Simulation summary

| crystal | case | theory | remark | result |
|---|---|---|---|---|
| wurtzite AlN with Zn on 8.33% of the cation sites and Si on 8.33% of the cation sites | (0001) film at -1% biaxial strain, one quasi-random Al40Zn4Si4N48 cell, lowest unconstrained path found for polarization reversal in 48 formula units | HSE06 on r2SCAN+rVV10 geometries | - | theoretical E_g (at the transition state) 4.5 eV |
| Ba-doped monoclinic Hf₀.₅Zr₀.₅O₂ (P21/c) with Ba on 3.12% of cation sites and charge-compensating vacancies on 1.56% of O sites | in-plane cell vectors of the polar phase's (111) plane scaled by -1% biaxial strain, own orientation of lowest energy, one special quasi-random Zr₁₆Hf₁₅BaO₆₃ cell | r²SCAN | not checked against measurements; the monoclinic phase is strongly distorted | theoretical E_g (counting any defect levels) 4.4 eV |
| anatase polymorph of TiO₂ | biaxially strained (001) film, ε = 0%, space group I41/amd | DD-PBE0 on r2SCAN+rVV10 geometries | not checked against measurements | theoretical E_g 3.5 eV |
| Si-doped polar orthorhombic Hf₀.₅Zr₀.₅O₂ (Pca2₁) with Si on 3.12% of cation sites | zero stress, one Zr₁₆Hf₁₅SiO₆₄ special quasirandom structure (SQS) | HSE06 | not checked against measurements | theoretical E_g (counting any defect levels) 5.6 eV |
| yttrium-doped ZrO₂ in the polar Pca2_1 phase, Y on 6.25% of cation sites with compensating V_O on 1.56% of O sites | film orientation (001), +2% biaxial strain, Zr₃₀Y₂O₆₃ simulation cell, one quasi-random structure | HSE06 on r2SCAN+rVV10 geometries | not checked against measurements | theoretical E_g (counting any defect levels) 4.8 eV |
| an SnS-type monolayer of GeS | at +4% strain along the zigzag axis with the other axis held, relaxed from a polar start | LDA | not checked against measurements | theoretical E_g 1.4 eV |
| Si-doped polar orthorhombic Hf₀.₅Zr₀.₅O₂ (Pca2₁) with Si on 6.25% of cation sites | film orientation (001), -3% biaxial strain, Hf₁₅Zr₁₅Si₂O₆₄ simulation cell, one quasi-random structure | r²SCAN | not checked against measurements | theoretical E_g (counting any defect levels) 4.4 eV |
| wurtzite AlN with Mg on 8.33% of the cation sites and Si on 8.33% of the cation sites | (0001) film at -1% biaxial strain, one quasi-random Al40Mg4Si4N48 cell | LDA | the same calculation in HSE06 missed its lab check | theoretical E_g (counting any defect levels) 3.9 eV |
| layered perovskite Sr₃Ti₂O₇ (Ruddlesden-Popper type) with Pb occupying 2 of the Sr sites in every 2 formula units | lowest-energy arrangement identified, zero stress, space group P1̄ | DD-PBE0 on r2SCAN+rVV10 geometries | not checked against measurements | theoretical E_g 2.9 eV |
| (Sc, Nb) co-doped monoclinic ZrO₂ (P21/c) with 12.5% Sc and 12.5% Nb on the cation sites | zero stress, one Zr₂₄Sc₄Nb₄O₆₄ special quasirandom structure (SQS) | HSE06 on r2SCAN+rVV10 geometries | not checked against measurements | theoretical E_g (counting any defect levels) 4.3 eV |
| ZrO₂ in the antipolar Pbca structure, dual-substituted on the cation sublattice with 9.38% Al and 9.38% V | zero stress, one Zr₂₆Al₃V₃O₆₄ special quasirandom structure (SQS) | LDA | not checked against measurements | theoretical E_g (counting any defect levels) 1.9 eV |
| HfO₂ in the orthorhombic Pbcn structure with 3.12% Gd and 3.12% Nb substitution on the cation sublattice | zero stress, one Hf₃₀GdNbO₆₄ special quasirandom structure (SQS) | HSE06 on r2SCAN+rVV10 geometries | not checked against measurements; 4f levels left out | theoretical E_g (counting any defect levels) 5.2 eV |
| Ce-doped polar orthorhombic HfO₂ (Pca2₁) with Ce on 6.25% of cation sites | (111)-oriented film at -2% biaxial strain, single Hf₃₀Ce₂O₆₄ special quasirandom structure, lowest unconstrained polarization-switching path found for 32 formula units | HSE06 on r2SCAN+rVV10 geometries | - | theoretical E_g (at the transition state) 4.2 eV |
| Sc-substituted AlN in the layered hexagonal phase, kept flat, with Sc at 16.7% cation-site occupancy | lattice-matched in plane to wurtzite (0001), biaxially strained by -1%, one SQS supercell (Al₄₀Sc₈N₄₈) | r2SCAN+rVV10 | the same calculation in HSE06 missed its lab check | theoretical E_g (counting any defect levels) 2.4 eV |
| layered hexagonal Ga₀.₇₅Sc₀.₂₅N held planar, containing substitutional oxygen on 6.25% of anion sites compensated by vacancies on 2.08% of cation sites | zero stress, one Ga₃₅Sc₁₂N₄₅O₃ special quasirandom structure (SQS) | HSE06 on r2SCAN+rVV10 geometries | this method missed its lab check | theoretical E_g (counting any defect levels) 2.9 eV |
| stack of α-In2Se3 (fourfold side down), α-In2Se3 (fourfold side down) and α-In2Se3 (fourfold side up) (bottom to top) in AbBcA CbBaC AcBbA stacking | stacking notation starts at the bottom, capitals mark anions | HSE06 on r2SCAN+rVV10 geometries | not checked against measurements | theoretical E_g 0.2 eV |
| lutetium-doped HfO₂ in the polar Pca2_1 phase, Lu on 12.5% of cation sites with compensating V_O on 3.12% of O sites | stress-free, one Hf₂₈Lu₄O₆₂ SQS, homogeneous ferroelectric reversal along the tetragonal-mediated path | HSE06 on r2SCAN+rVV10 geometries | the tetragonal structure is distorted | theoretical E_g (at the transition state) 5.7 eV |
| Y-doped monoclinic HfO₂ (P21/c) with Y on 6.25% of cation sites and charge-compensating vacancies on 1.56% of O sites | in-plane cell vectors of the polar phase's (001) plane scaled by -3% biaxial strain, own orientation of lowest energy, one special quasi-random Hf₃₀Y₂O₆₃ cell | PBEsol | not checked against measurements | theoretical E_g (counting any defect levels) 3.5 eV |
| rutile TiO₂/SnO₂ (001) superlattice | 1 and 1 cation planes in turn, stress-free, space group Cmm2 | HSE06 on r2SCAN+rVV10 geometries | not checked against measurements | theoretical E_g 3.6 eV |
| Gd-doped wurtzite AlN with Gd on 8.33% of cation sites | film orientation (0001), -2% biaxial strain, Al₄₄Gd₄N₄₈ simulation cell, one quasi-random structure | LDA | the same calculation in HSE06 missed its lab check; 4f levels left out | theoretical E_g (counting any defect levels) 3.7 eV |
| tetragonal (P42/nmc) HfO2 with C on 6.25% of the cation sites | stress-free, one quasi-random Hf30C2O64 cell | HSE06 on r2SCAN+rVV10 geometries | not checked against measurements; the tetragonal cell is distorted, and is tetragonal only on average | theoretical E_g (counting any defect levels) 5.8 eV |
| scandium-doped Hf₀.₅Zr₀.₅O₂ in the polar Pca2_1 phase, Sc on 6.25% of cation sites with compensating V_O on 1.56% of O sites | film orientation (111), -1% biaxial strain, Hf₁₅Zr₁₅Sc₂O₆₃ simulation cell, one quasi-random structure | HSE06 on r2SCAN+rVV10 geometries | not checked against measurements | theoretical E_g (counting any defect levels) 5.0 eV |
| P42/nmc tetragonal ZrO₂, Fe on 6.25% of cation sites, compensating O vacancies on 1.56% of O sites | zero stress, one Zr₃₀Fe₂O₆₃ special quasirandom structure (SQS) | HSE06 on r2SCAN+rVV10 geometries | not checked against measurements | theoretical E_g (counting any defect levels) 4.0 eV |
| Sr-doped monoclinic HfO₂ (P21/c) with Sr on 3.12% of cation sites and charge-compensating vacancies on 1.56% of O sites | in-plane cell vectors of the polar phase's (001) plane scaled by -2% biaxial strain, own orientation of lowest energy, one special quasi-random Hf₃₁SrO₆₃ cell | HSE06 on r2SCAN+rVV10 geometries | not checked against measurements | theoretical E_g (counting any defect levels) 5.5 eV |